First-principles data

* Co3 Sn4 in C2/m, magnetic moments reversed on every other (010) plane: DFT (PBEsol) crystallographic density Dx 9.002 g/cm3, average nearest-neighbor distance 2.543 angstrom
* NiAlCl6 in C2/m, +1.5% biaxial strain in the (100) plane: rev-vdW-DF2 density of electronic states g(E) within roughly 0.4 eV on either side of the Fermi level 0.359 states/eV per atom, degree of spin polarisation around EF 82.23 %, maximum atom-resolved spin moment 0.679 μ_B, energy difference ΔE with respect to the unstrained lattice 2.120 meV per atom, half-trace of the in-plane stress tensor (compression negative) 1.269 GPa